DFT results

Crystal & Space group & System & Functional & Surface energy σ [J/m^2] \\
\hline
nitratine (NNaO$_3$) & R$\bar{3}$c & (0001) face, terminated by half a plane of Na over NO$_3$ & r2SCAN & 0.35 \\
orthorhombic CdLi$_2$S$_4$Si & Pmn2$_1$ & (010) face, terminated by Li$_2$S$_2$ over S & r2SCAN & 0.27 \\
cubic K$_3$SbSe$_3$ & P2$_1$3 & (110) face, terminated by Se over K & r2SCAN+rVV10 & 0.32 \\
hexagonal Pb$_3$SZr$_5$ & P6$_3$/mcm & (10$\bar{1}$0) face, terminated by Pb over Zr & r2SCAN & 1.45 \\
monoclinic As$_2$BaO$_6$ & C2/c & (110) face, terminated by O over Ba & r2SCAN & 0.51 \\
orthorhombic Cr$_2$O$_8$SnTe & Cmmm & (100) face, terminated by 2 O over Cr$_2$SnTeO$_4$ & r2SCAN+U & 1.39 \\
tetragonal CoCrPt$_2$ & P4/mmm & (111) face, terminated by CoCrPt2 over CoCrPt2 & r2SCAN & 1.86 \\
orthorhombic CuO$_3$Sr$_2$ & Immm & (001) face, terminated by O over Sr & r2SCAN & 0.69 \\
orthorhombic CaSb$_4$V$_3$ & Fmmm & (001) face, terminated by Ca over 2 Sb & r2SCAN & 0.33 \\
monoclinic Au$_2$BaSb$_2$ & P2$_1$/m & (100) face, terminated by Sb over BaAuSb & r2SCAN+rVV10 & 0.69 \\
hexagonal AsNa$_3$ & P6$_3$/mmc & (10$\bar{1}$1) face, terminated by Na over 2 Na & r2SCAN & 0.43 \\
rhombohedral CoF$_6$Mo & R$\bar{3}$ & (01$\bar{1}$2) face, terminated by half a plane of F over 2 F and CoMo & r2SCAN+U & 0.34 \\
cubic Al$_4$Pt$_4$Sr$_3$ & I$\bar{4}$3m & (110) face, terminated by half a plane of Sr over Pt & r2SCAN & 1.03 \\
monoclinic C$_6$Cs$_2$FeN$_6$Rb & P2$_1$/c & (001) face, terminated by N (out of CsN) over Cs (out of CsN) and C & r2SCAN & 0.19 \\
2H-AlP & - & (21$\bar{3}$0) face, terminated by AlP over AlP & r2SCAN & 0.96 \\
InAl4Sb5 & Imm2 & (110) surface, ending in half a plane of In over Sb & r2SCAN+rVV10 & 0.85 \\